First-principles data

formula, case, theory, remark, result
bare Cu(111), "tetrakis(tert-butoxo)hafnium adsorbed on a full inhibitor layer of acetylacetone (enol) (bound by Hacac → C5H7O2* + ½ H2; 2.7 per nm²), less one molecule per cell,, 1.48 nm² cell, gas at 10 Pa", transition-state theory on rev-vdW-DF2//r2SCAN+rVV10, "not checked against measurements; the inhibitors move aside, over an unknown barrier; with estimated vibrations", "log10 of the equilibrium fractional coverage by the intact molecule, ignoring reactions (250 °C) -9.3"
clean ruthenium (0001) surface, "pentakis(dimethylamido)tantalum adsorbed on a full inhibitor layer of aniline (bound by aniline → C6H6N* + ½ H2; 1.9 per nm²), in-plane cell area 1.57 nm², pressure of the gas 10 Pa", transition-state theory on optB88-vdW//r2SCAN+rVV10, not checked against measurements; with estimated vibrations, "log10 of the equilibrium fractional coverage by the intact molecule, ignoring reactions (250 °C) -4.8"
"SiO2 (amorphous, dried, strained exposed Si, 1.4 free OH/nm²)", "GeH4 adsorbed, in-plane cell area 1.45 nm², pressure of the gas 10 Pa", transition-state theory on rev-vdW-DF2//r2SCAN+rVV10, not checked against measurements; one patch of a glass that a learned potential made; the slab has a lower form, "log10 of the equilibrium fractional coverage by the intact molecule, ignoring reactions (250 °C) -8.0"
amorphous Si3N4 with 4.3×10¹⁴ cm⁻² NH2 and 4.3×10¹⁴ cm⁻² NH, "HfCl4 adsorbed on a full inhibitor layer of benzenethiol (bound by PhSH + NH2* → C6H5S* + NH3; 3.4 per nm²), less one molecule per cell,, in-plane cell area 1.16 nm², pressure of the gas 10 Pa", transition-state theory on optB88-vdW//r2SCAN+rVV10, not checked against measurements; one patch of a glass that a learned potential made; the slab has a lower form; with estimated vibrations, "log10 of the equilibrium fractional coverage by the intact molecule, ignoring reactions (250 °C) -1.4"
clean tungsten (110) surface, "MoF6 adsorbed on a full inhibitor layer of pyridine (bound by pyridine → C5H4N* + ½ H2; 4.7 per nm²), less one molecule per cell,, in-plane cell area 1.48 nm², pressure of the gas 10 Pa", transition-state theory on optB88-vdW//r2SCAN+rVV10, "not checked against measurements; it binds more strongly between the inhibitors; the adsorbed precursor is ionized, so this holds only at about one per cell; with estimated vibrations", "log10 of the equilibrium fractional coverage by the intact molecule, ignoring reactions (400 °C) 0.0"
amorphous Al2O3 with 7.2 OH per nm², "bis(cyclopentadienyl)dihydridomolybdenum adsorbed, 1.11 nm² cell, gas at 10 Pa", transition-state theory on ωB97M-V//r2SCAN+rVV10, not checked against measurements; one patch of a glass that a learned potential made; the slab has a lower form, "log10 of the equilibrium fractional coverage by the intact molecule, ignoring reactions (250 °C) -2.5"
a-HfO2 with an OH site density of 6.7 sites/nm², "(cyclopentadienyl)tris(dimethylamido)hafnium adsorbed on a full inhibitor layer of isopropanol (bound by iPrOH + OH* → C3H7O* + H2O; 5.0 per nm²), in-plane cell area 1.19 nm², pressure of the gas 10 Pa", transition-state theory on HSE06-D3(BJ)//r2SCAN+rVV10, not checked against measurements; one patch of a glass that a learned potential made; with estimated vibrations, "log10 of the equilibrium fractional coverage by the intact molecule, ignoring reactions (250 °C) -8.3"
a-Ta2O5 with an OH site density of 4.7 sites/nm², "H2O adsorbed on a full inhibitor layer of butanethiol (bound by BuSH + OH* → C4H9S* + H2O; 3.1 per nm²), in-plane cell area 1.27 nm², pressure of the gas 10 Pa", transition-state theory on r2SCAN+rVV10, this method missed its lab check on layers' densities and losses; one patch of a glass that a learned potential made; the slab has a lower form, "log10 of the equilibrium fractional coverage by the intact molecule, ignoring reactions (250 °C) -3.9"